Within r2SCAN+rVV10, Rh(100) slab, initially bare, with S surface coverage of 10.5 atoms per square nanometre (1.15 nm² cell) (remark: a rebuilt layer, which a real surface needn't reach; from a provisional projection; its electronic state is in doubt; r2SCAN+rVV10's magnetism here may be an artefact) is found to have a mean ICOHP before the modification step for the back bonds to rhodium that remain intact, at a lifted surface rhodium atom bonded to 4 of the added sulfur atoms of -1.44 eV and a mean ICOHP of the surviving back bonds to rhodium after modification, for a lifted surface rhodium atom bonded to 4 of the added sulfur atoms of -0.65 eV.